Computed values

Q: What does r2SCAN-D4//ωB97X-D3(BJ) (ωB97X-V for some structures) give for the gas-phase reaction MoCl5 + Si(NH2)4 → Mo(NHSi(NH2)3)Cl4 + HCl (second reactant: a molecular model of an amino group; surface modeled: silicon nitride) (remark: not checked against measurements; the new group bends back onto the metal, which a surface may not allow)?
A: The ΔH$_{rxn}$ at 298 K is -59.8 kJ/mol.